Crystal; Symmetry; Functional; Result
NiTh4N4; I4/mmm; r2SCAN, quasi-harmonic to first order; "r²SCAN orientation-averaged coefficient of linear thermal expansion at 300 K 6.6 ppm/°C; mean αL (r²SCAN, 300–1000 K) 7.4 ppm/°C; r2SCAN-calculated mean Grüneisen constant at 300 K 1.53; r2SCAN thermal pressure coefficient at 300 K 3.36 MPa/K; axial thermal expansivity along a at T = 300 K from r²SCAN 6.4 ppm/°C; linear thermal expansion coefficient along the b axis at 300 K (r2SCAN) 6.4 ppm/°C"
LuZn11; Pm-3m, no. 221; r2SCAN, quasi-harmonic to first order; "r²SCAN orientation-averaged coefficient of linear thermal expansion at 300 K 17.8 ppm/°C; mean αL (r²SCAN, 300–1000 K) 18.4 ppm/°C; r2SCAN-calculated mean Grüneisen constant at 300 K 1.88; r2SCAN thermal pressure coefficient at 300 K 4.89 MPa/K"